Simulation summary

crystal; system; theory; remark; ΔE_seg (bulk Al substitutional reference, negative = exothermic segregation) [eV]
Ga at the Σ7 symmetric tilt GB with (321) boundary plane and [-111] rotation axis in fcc Al; one Al atom replaced by solute per 1.19 nm² of GB, 1.8 Å from the boundary plane; DFT (r2SCAN); this method missed its lab check; -0.18
Sc at the coincidence interface of Al(111) with Ti-terminated TiN(111); substituting on the most compressed Al site, one solute atom per 0.90 nm², matched at 13:12 surface cells, rotated by 16.1°, TiN strained by -1.7% and -1.7%; DFT (r2SCAN); "not checked against measurements; an idealized interface, with no sites tried inside the TiN"; -0.09